Computed values

We ran MACE-MPA-0 (machine-learned potential) on neutral antisite Se on the Mn sublattice (7-fold site) in MnSe (manganese selenide) (space group R-3m, No. 166) (24-atom cell, Se-rich) (remark: not the ground state) and found that its E_form is 0.83 eV.

We ran DFT-PBEsol on a Lu-for-Ti substitution in C54 titanium disilicide (space group Fddd, No. 70) (1 in 12) and found that its electronic density of states near the Fermi level (within about 0.4 eV) is 0.390 states/eV per atom.

We ran DFT-HSE06 on a neutral N vacancy (next to 1 In, 2 Sc and 3 Y) in Y3Sc3In2N8 (space group P2/m) (32-atom cell) and found that its calculated largest energy gap near the Fermi level is 1.065 eV and its calculated E_gap (HOMO-LUMO) is 0.000 eV.

When Nb1 Sc1 Si1 (space group P4/nmm, No. 129) is calculated with DFT-PBEsol, the cell volume per atom is 18.1 Å^3/atom.

We ran r2SCAN+rVV10 on a neutral Y-on-La antisite in La2Y2O (space group P4/mmm) (30-atom cell, from the pure elements) and found that its E_form is 0.25 eV.

We ran WC on a vanadium-for-Al substitution in Al2 Ru1 (space group I4/mmm, No. 139) (1 in 18) (remark: doubtful: the moment doesn't fit the electron count, so bands are partly filled on this k-mesh) and found that its total spin moment m_s of the cell is 2.296 μB and its maximum spin magnetic moment on a single atom is 1.332 μB.

We ran DFT-PBEsol on a Pd-for-Ni substitution in Ni1 Ru1 W2 (space group P4/mmm, No. 123) (1 in 8) and found that its substitutional energy is 0.13 eV.

When a freestanding sheet of As1 Cl1 Te1 (space group P63mc, No. 186) (1 layer) is calculated with r2SCAN+D3(BJ), the CBM effective mass is 0.17 m_0.

We ran DFT-r2SCAN on a neutral missing Te atom (site 2 of 3) in Mg1 S3 Te3 Zn5 (space group P3m1, No. 156) (36-atom cell) and found that its calculated largest energy gap near the Fermi level is 0.523 eV and its calculated E_gap (HOMO-LUMO) is 0.523 eV.

We ran DFT-HSE06 on the (11-20) surface of CoAg2Al2 (space group R3m) (4.2 Å film) and found that its calculated E_g is 0.00 eV.

We ran AM05 on a neutral missing Cu atom (next to 2 Au and 10 Cu) in Au1 Cu5 (space group P-62m, No. 189) (36-atom cell, Cu-rich) (remark: doubtful: it includes the strain energy of another functional's geometry) and found that its E_form is 1.07 eV.

We ran HSE12s+SOC on O4 Ta1 W1 (space group Pmn21, No. 31) and found that its calculated E_g is 0.00 eV.

We ran PBEsol+D3 on a Sn-for-Cu substitution in As1 Cu3 S4 (space group P-43m, No. 215) (1 in 12) and found that its electronic density of states near the Fermi level (within about 0.4 eV) is 0.401 states/eV per atom.

When a neutral Se interstitial in PtNi5Se8 (space group I-4m2) (28-atom cell) is calculated with DFT (LDA), the electronic density of states near the Fermi level (within about 0.4 eV) is 0.653 states/eV per atom.

We ran SevenNet-l3i5 (machine-learned potential) on the (010) surface plane of Ba3 P4 Zn2 (space group C2/m, No. 12) (4.3 Å film) and found that its surface energy σ is 0.42 J m⁻².

When a neutral Mo vacancy in MoPtNi2 (space group I4/mmm) (32-atom cell) is calculated with DFT-r2SCAN, the average outward relaxation of the first-neighbor shell around the defect is 0.008 Å and the largest host-atom relaxation distance is 0.050 Å.

When the (110) surface plane of Mn2 Zn1 Zr3 (space group P4/mmm, No. 123) (6.8 Å film) is calculated with PBEsol+DMFT, the largest long-lived d-shell local moment in the paramagnetic state is 1.799 μB, the maximum instantaneous local moment of a d shell is 2.579 μB and the m*/m_band is 2.280.

When the (100) surface plane of Hf1 O6 Sn1 Sr2 (space group I4/m, No. 87) (8.5 Å film) is calculated with DFT-r2SCAN, the nearest-neighbor distance averaged over all atoms is 2.106 Å, the separation of the film's two opposite outermost atomic planes is 7.821 Å and the shortest interatomic distance is 1.918 Å.

When the (101) surface plane of Cu4 Mg5 Zn1 (space group P4/mmm, No. 123) (9.2 Å film) is calculated with DFT-r2SCAN, the WF is 3.85 eV.

When I substituting for Br in a sheet of NbS2Br2 (1 in 12) is calculated with r2SCAN-L, the E_vac − E_CBM is 3.94 eV.

When Ga1 Mn1 Si1 (space group I4/mmm, No. 139) is calculated with DFT-PBEsol, the electronic density of states near the Fermi level (within about 0.2 eV) is 0.662 states/eV per atom, the shear modulus (VRH average) is 78.89 GPa, the E_Hill is 201.6 GPa, the C11 is 257.3 GPa, the C12 is 111.9 GPa and the C13 is 90.99 GPa.

When B1 Ni2 Pd1 (space group Cmcm, No. 63) is calculated with PET-OMat-S (machine-learned potential), the shear modulus (VRH average) is 56.81 GPa, the E_Hill is 155.7 GPa, the ν_H is 0.370, the polycrystalline P-wave velocity is 5.458 km/s, the transverse acoustic velocity v_T in polycrystalline form is 2.476 km/s and the Debye characteristic temperature from elastic data is 379.4 K.

We ran SOGGA on the (110) surface plane of Au4 Ni1 Zn3 (space group P4/mmm, No. 123) (8.8 Å film) (remark: doubtful: it includes the strain energy of another functional's geometry) and found that its surface energy σ is 1.21 J m⁻².

When the (10-11) surface plane of AlB2-type zirconium diboride (space group P6/mmm, No. 191) (12.9 Å film) is calculated with SevenNet-0 (machine-learned potential), the surface energy σ is 2.24 J m⁻².

When the (001) surface plane of Co4 In1 O8 (space group F-43m, No. 216) (8.1 Å film) is calculated with PET-OMat-S (machine-learned potential), the surface energy σ is 0.63 J m⁻².

We ran DFT-PBEsol on Ta substituting for Mg in Mg2VO4 (space group Fd-3m) (1 in 8) and found that its electronic density of states near the Fermi level (within about 0.4 eV) is 0.354 states/eV per atom, its DOS spin polarization near E_F is 96.33 %, its total spin moment m_s of the cell is 7 μB and its maximum spin magnetic moment on a single atom is 1.364 μB.

When Ti2NbB4 (space group Immm) is calculated with DFT-r2SCAN, the length of lattice vector a is 3.061 Å, the length of lattice vector b is 3.286 Å, the cell parameter along the c axis is 13.82 Å, the mass per unit volume is 5.541 g/cm3, the nearest-neighbor distance averaged over all atoms is 2.037 Å and the shortest interatomic distance is 1.793 Å.

We ran DFT-r2SCAN on Sc2VAsO8 (space group I-4m2) and found that its E_f is -2.84 eV/atom.

When Se3 Sr1 (space group P-421m, No. 113) is calculated with DFT-PBEsol (remark: doubtful), the static dielectric constant ε_0 is 20.9.

We ran DFT-PBEsol on Au2 La1 Ni2 Y2 (space group P-1, No. 2) and found that its electronic density of states near the Fermi level (within about 0.4 eV) is 0.703 states/eV per atom and its energy relative to the composition-weighted average of La3Ni2Au2 and Y3Ni2Au2 in their C2/m forms is 13.37 meV per atom.

When the (11-20) surface plane of Cd3 Mg1 Se3 Te1 (space group P3m1, No. 156) (4.4 Å film) is calculated with DFT-HSE06, the ionization potential (IP) is 6.44 eV.

We ran rVV10 on a S-for-Te substitution in Pt1 Te1 (space group R-3m, No. 166) (1 in 14) and found that its substitutional energy is 0.07 eV.